Calculated properties

monoclinic Al8Cu3Ca3 (C2/m) / DFT-r2SCAN / Cu 3d electron count per atom (filled states) 9.7 / copper 3d band centre (filled states only, Fermi level at zero) -3.54 eV / Al 3p electron count per atom (filled states) 2.5 / aluminum 3p band centre (filled states only, Fermi level at zero) -2.97 eV